r2SCAN run on Ti5Cu6Al (Immm), (010) plane strained biaxially by +1.6%, remaining dimensions unchanged finished: density of states N(E) averaged over approximately E_F ± 0.4 eV = 0.686 states/eV per atom, spin polarisation in the vicinity of the Fermi level = 16.38 %, maximum spin magnetic moment on a single atom = 0.988 Bohr magnetons, E_strained − E_unstrained = 6.313 meV/atom, direction-averaged in-plane stress σ_ip (positive for tension) = 4.334 GPa
PBEsol run on WGa12 (Im-3), at the lattice parameters of WAl12 finished: density of states N(E) averaged over approximately E_F ± 0.4 eV = 0.317 states/eV per atom
LDA run on Sc4ZrS (C2/c) finished: density of states N(E) averaged over approximately E_F ± 0.4 eV = 1.101 states/eV per atom
r2SCAN+rVV10 run on V2Pt2Se5Te3 (P3m1) finished: density of states N(E) averaged over approximately E_F ± 0.4 eV = 0.473 states/eV per atom, spin polarisation in the vicinity of the Fermi level = 66.46 %, maximum spin magnetic moment on a single atom = 1.696 Bohr magnetons
r2SCAN+rVV10 run on Ti2NbMoS8 (Pmm2), uniaxial [100] strain of -2% finished: density of states N(E) averaged over approximately E_F ± 0.4 eV = 0.368 states/eV per atom, E_strained − E_unstrained = 4.449 meV/atom, uniaxial stress σ (positive in tension) = -3.583 GPa
r2SCAN run on TiCu2Al (P4/mmm), P4/mmm order with 67% unlike pairs finished: density of states N(E) averaged over approximately E_F ± 0.4 eV = 0.766 states/eV per atom, relative energy vs. Fm-3m ordering = 146.9 meV/atom
LAK run on VFe5S8 (Pm), P = 5 GPa finished: density of states N(E) averaged over approximately E_F ± 0.4 eV = 0.549 states/eV per atom
LDA run on Y6In3O2 (I4/mmm) finished: density of states N(E) averaged over approximately E_F ± 0.4 eV = 0.583 states/eV per atom
SG4 run on PbSi6CGe6 (R3m) (remark: doubtful) finished: density of states N(E) averaged over approximately E_F ± 0.4 eV = 0.140 states/eV per atom
HSE06 run on Ni12AlAgCu2 (P-1), +1.5% equibiaxial strain in (010) finished: density of states N(E) averaged over approximately E_F ± 0.4 eV = 0.233 states/eV per atom, spin polarisation in the vicinity of the Fermi level = -4.44 %, maximum spin magnetic moment on a single atom = 0.932 Bohr magnetons
PBEsol run on Ti3VSi2N2 (P-3m1) finished: density of states N(E) averaged over approximately E_F ± 0.4 eV = 0.491 states/eV per atom
LDA run on Co2Ge (Pnma), ferromagnetic order finished: density of states N(E) averaged over approximately E_F ± 0.4 eV = 1.182 states/eV per atom, spin polarisation in the vicinity of the Fermi level = -8.73 %, maximum spin magnetic moment on a single atom = 0.314 Bohr magnetons
HSE06 run on Ag3Te6BrCl2 (P1) (remark: doubtful: the average over energy may be far from the value at the Fermi level itself, and can even change the other way) finished: density of states N(E) averaged over approximately E_F ± 0.4 eV = 0.198 states/eV per atom
MGGAC run on Ga4In4As6BiSb (Pm) finished: density of states N(E) averaged over approximately E_F ± 0.4 eV = 0.044 states/eV per atom
PBEsol run on LaRu12 (I4/mmm) finished: density of states N(E) averaged over approximately E_F ± 0.4 eV = 1.327 states/eV per atom
HSE12 run on Magnéli phase W18O49, (001) plane strained biaxially by +1.5%, remaining dimensions unchanged finished: density of states N(E) averaged over approximately E_F ± 0.4 eV = 0.139 states/eV per atom, E_strained − E_unstrained = 10.48 meV/atom, direction-averaged in-plane stress σ_ip (positive for tension) = 8.412 GPa
AM05 run on MgZrRuRh (F-43m) finished: density of states N(E) averaged over approximately E_F ± 0.4 eV = 0.569 states/eV per atom
optPBE-vdW run on TaSn3S4Te4 (Pm), on the lattice of TaMo3S4Te4 finished: density of states N(E) averaged over approximately E_F ± 0.4 eV = 0.442 states/eV per atom
r2SCAN run on μ-Nb6Co7, P = 10 GPa finished: density of states N(E) averaged over approximately E_F ± 0.4 eV = 1.066 states/eV per atom, spin polarisation in the vicinity of the Fermi level = -13.95 %, maximum spin magnetic moment on a single atom = 1.697 Bohr magnetons
LAK run on Hf7AlC2N2 (Pmm2), +3% equibiaxial strain in (001) finished: density of states N(E) averaged over approximately E_F ± 0.4 eV = 0.448 states/eV per atom
AM05 run on Ge6Si5C3 (Cm), uniaxial [001] strain of +1% finished: density of states N(E) averaged over approximately E_F ± 0.4 eV = 0.076 states/eV per atom
PBEsol run on LaPt5 (R3m) finished: density of states N(E) averaged over approximately E_F ± 0.4 eV = 0.962 states/eV per atom
r2SCAN run on SrCaMg2Cu4 (P4/mmm), uniaxial [100] strain of +1% finished: density of states N(E) averaged over approximately E_F ± 0.4 eV = 0.411 states/eV per atom, E_strained − E_unstrained = 0.262 meV/atom, uniaxial stress σ (positive in tension) = 0.411 GPa
r2SCAN-L run on Hf2Ta2S5Se3 (P3m1), at 3 GPa finished: density of states N(E) averaged over approximately E_F ± 0.4 eV = 0.336 states/eV per atom
BEEF-vdW run on Zr8Cu2FeNi (P422) finished: density of states N(E) averaged over approximately E_F ± 0.4 eV = 1.261 states/eV per atom
LDA run on MgCr5Te8 (F-43m) finished: density of states N(E) averaged over approximately E_F ± 0.4 eV = 0.323 states/eV per atom, spin polarisation in the vicinity of the Fermi level = 68.04 %, maximum spin magnetic moment on a single atom = 3.502 Bohr magnetons
OFR2 run on Na2ScRuO6 (P4/mmm), ordering with P4/mmm symmetry, 67% of pairs unlike finished: density of states N(E) averaged over approximately E_F ± 0.4 eV = 0.399 states/eV per atom, spin polarisation in the vicinity of the Fermi level = 36.26 %, maximum spin magnetic moment on a single atom = 0.410 Bohr magnetons
HISS run on Mn2FePtNi8 (Cm), +0.8% equibiaxial strain in (100) finished: density of states N(E) averaged over approximately E_F ± 0.4 eV = 0.196 states/eV per atom, spin polarisation in the vicinity of the Fermi level = -2.65 %, maximum spin magnetic moment on a single atom = 4.047 Bohr magnetons
SCAN run on HfZrTi2As2 (I4mm) finished: density of states N(E) averaged over approximately E_F ± 0.4 eV = 0.539 states/eV per atom
r2SCAN run on Cr4Al2SiC (P-6m2) (remark: doubtful) finished: density of states N(E) averaged over approximately E_F ± 0.4 eV = 0.689 states/eV per atom, spin polarisation in the vicinity of the Fermi level = 5.16 %, maximum spin magnetic moment on a single atom = 2.745 Bohr magnetons
TASK run on Y6AsBi3Sb2 (C2) finished: density of states N(E) averaged over approximately E_F ± 0.4 eV = 0.074 states/eV per atom
PBEsol run on NbFe2Ni8 (C2/m) finished: density of states N(E) averaged over approximately E_F ± 0.4 eV = 1.022 states/eV per atom, spin polarisation in the vicinity of the Fermi level = -32.27 %, maximum spin magnetic moment on a single atom = 2.637 Bohr magnetons